## ScNbFeAl3 (space group R3m)
r2SCAN meta-GGA results
bulk elastic modulus: 120 GPa

## Pm8Al3N6 (space group P2/m, monoclinic)
r2SCAN meta-GGA results
bulk elastic modulus: 112 GPa

## K8Tl3Nb2O6F9 (space group I4/mmm)
r2SCAN meta-GGA results
bulk elastic modulus: 52 GPa

## ZnS (space group P6422, hexagonal)
r2SCAN meta-GGA results
bulk elastic modulus: 87 GPa
lab value: ZnS (zincblende, F-43m): bulk modulus 77 GPa

## BeAl2B2 (space group Cmmm, orthorhombic)
r2SCAN meta-GGA results
bulk elastic modulus: 157 GPa

## La2BN3 (space group P21/c, monoclinic)
r2SCAN meta-GGA results
bulk elastic modulus: 105 GPa

## CaMg9Si10As20 (space group P21, monoclinic)
r2SCAN meta-GGA results
bulk elastic modulus: 63 GPa

## CuMn2AlO6 (space group Ibca)
r2SCAN+U results
bulk elastic modulus: 202 GPa